{"formula": "Zr3Ti3CoSe2", "sg": "No. 157", "case": "neutral Co on the Zr site, 27 atoms per supercell", "xc": "SG4", "density of states within about 0.4 eV of the Fermi energy [states/eV per atom]": 0.885}
{"formula": "P2WO8", "sg": "No. 164", "xc": "r²SCAN", "conduction-band effective mass [m_e]": 0.69}